{"formula": "dolomite-type CaSn(BO3)2(01-12)", "xc": "r2SCAN meta-GGA", "ionization energy [eV]": 7.69}
{"formula": "MnIrO4", "sg": "I4_1md, no. 109", "xc": "r2SCAN meta-GGA", "net magnetic moment [μB/atom]": 0.00}